{"compound": "MgNiPt2", "space_group": "No. 65", "method": "r²SCAN", "mean Bader charge on magnesium atoms [e]": 1.63, "mean Bader charge on nickel atoms [e]": 0.33, "mean Bader charge on platinum atoms [e]": -0.98}
{"compound": "Mg4Pd5Au4", "space_group": "No. 87", "method": "r²SCAN", "closest Mg–Pd contact distance [Å]": 2.66, "closest Mg–Au contact distance [Å]": 2.77}